Simulation summary

We ran r²SCAN+SOC on Sr2Mg4SnGe3 in P-4m2 and found that its density of states within about 0.4 eV of the Fermi energy is 0.206 states/eV per atom.